ZrS$_3$ (zirconium trisulfide) [P2$_1$/m], substitutional Cd on the Zr site (Cd$_\text{Zr}$), on 1 of 8 sublattice sites | r2SCAN+D3(BJ) | lattice constant a: 5.165 Å | unit-cell parameter b: 3.664 Å | length of lattice vector c: 9.094 Å | average distance from the impurity site to the 8 nearest atoms: 2.844 Å | ΔV/V (per-atom volumes): 2.157 %
Co$_3$RuSi$_4$ [P4/mmm], neutral Ru-on-Co antisite defect (Ru$_\text{Co}$) (site 2 of 2), periodic cell with 32 atoms | GGA-PBEsol | mean radial displacement of the defect's first coordination shell (positive outward): 0.068 Å | maximum host-atom displacement: 0.103 Å
Ga$_6$In$_2$N$_7$Sb [Pm], neutral interstitial Li atom (Li$_\text{i}$), periodic cell with 32 atoms | HSE | DOS near E$_F$ (about ±0.4 eV): 0.082 states/eV per atom
Ge$_4$C [C2/m] | PET-OMat-S (machine-learned potential) | B$_0$: 81 GPa
Cu$_2$O (copper(I) oxide) [Pn-3m], (311) surface plane, thickness t = 5.1 Å | HSE | computed minimum direct band gap: 2.055 eV [expt.: bulk Cu2O (cuprite, Pn-3m): band gap 2.1 eV]
TaRbP$_2$O$_8$ [C2/m], substitutional N on the O site (N$_\text{O}$) (site 2 of 3), on 1 of 24 sublattice sites | DD-r2SCANH | computed largest energy gap near the Fermi level: 5.056 eV | computed energy separation between the highest filled and lowest empty states: 5.056 eV | net spin magnetic moment per cell: 1 μB | maximum site-projected spin moment: 0.564 μB
VMnSb$_2$O$_8$ [Cmmm] | GGA-PBEsol | heat of formation: -1.68 eV per atom
NbVO5 [Pmn21] | HSE | heat of formation: -2.52 eV per atom
AgCu2Al4 [I4mm], Mn substituting for Cu (next to 8 Al and 4 Cu), 1 in 10 | GGA-PBEsol | substitution energy E$_{sub}$: 0.11 eV
(001) Pd$_2$Co surface [Immm], thickness t = 8.1 Å | BEEF-vdW | DOS near E$_F$ (about ±0.2 eV): 1.216 states/eV per atom | spin polarization ratio near the Fermi energy: -78.06 % | maximum site-projected spin moment: 2.113 μB
(11-20) NiCoIn$_2$Sb$_2$ surface [R3m], thickness t = 6.5 Å | HSE | computed band gap: 0.00 eV
MoWNb$_2$Se$_8$ [P3m1], neutral Nb vacancy defect (v$_\text{Nb}$) (site 2 of 2), 36-atom cell, μ$_i$ = μ$_i$(pure element) | HSE (remark: doubtful: it includes the strain energy of another functional's geometry) | ΔE$_f$: 5.42 eV